| Crystal | Symmetry | Case | Functional | Remark | Result |
|---|---|---|---|---|---|
| monoclinic ordered Hf₀.₅Ti₀.₅TaSi₄ | P2 | - | DFT-r2SCAN | - | volume 14.7 Å^3/atom |
| triclinic ordered Mg₀.₅Cd₀.₅Mn₂SSe₂ | P1 | - | DFT-PBEsol | not the ground state | formation energy -0.48 eV atom⁻¹ |
| Ir4Zn3In3 | P2/m | - | DFT (LDA) | - | near-Fermi-level density of states (DOS, window half-width ≈ 0.2 eV) 0.428 states/eV per atom |
| hexagonal CdTi₄SiC₂ | P6̄m2 | - | DFT-r2SCAN | - | bulk modulus K 145 GPa |
| hexagonal zinc metatitanate | - | under uniaxial strain of +1% in the [0001] direction | HSE06+BSE | - | E_B of the lowest-lying direct exciton 0.419 eV; E_opt (first bright exciton) 4.452 eV; refractive index at 589 nm including excitonic effects 2.392 |
| triclinic PtNi₃Pd₈ | P1 | under uniaxial strain of -0.8% in the [100] direction | DFT-PBEsol | - | maximum distance from Pt to its first-shell neighbors 2.871 Å; average Poisson strain 0.321 % |
| orthorhombic ordered Sc₀.₂In₀.₄Ga₀.₄N | Imm2 | - | DFT-r2SCAN | - | G_VRH 65.18 GPa; modulus of elasticity (Hill average) 172.1 GPa; Poisson's ratio (Voigt–Reuss–Hill average) 0.320; polycrystalline P-wave velocity 6.468 km/s; polycrystalline shear wave velocity 3.327 km/s |
| monoclinic ZnPb₅Se₆ | C2/m | under uniaxial strain of +3% in the [001] direction | DFT-r2SCAN | - | maximum distance from Zn to its first-shell neighbors 2.433 Å; average Poisson strain -0.798 % |